Formula & Symmetry & Method & Remark & Result \\
\hline
CsCdTlCl$_{6}$ & P312 & r²SCAN+SOC & - & calculated lowest direct band-gap energy E$_{dir}$ 2.916 eV \\
IrSnTe4 & C2/m & PET-OMAD-S (machine-learned potential) & - & volume 26.8 A^3/atom \\
NaAu$_{3}$TiS$_{4}$ & P$\bar{4}$3m & DFT (LDA) & doubtful: it includes the strain energy of another functional's geometry & formation enthalpy -0.65 eV atom⁻¹ \\
Mg2NiAu & Fm-3m & revTPSS & - & formation enthalpy -0.29 eV atom⁻¹ \\